- TaSi2C3 (P3m1, trigonal), -1% biaxial strain parallel to (0001): PET-OMat-S (machine-learned potential) energy relative to the unstrained cell 3.287 meV/atom, mean in-plane stress, positive in tension -4.636 GPa
- AuCuSn8 (C222, orthorhombic), under uniaxial strain of -1.6% in the [010] direction: SevenNet-0 (machine-learned potential) energy relative to the unstrained cell 0.561 meV/atom, uniaxial stress, positive in tension -0.419 GPa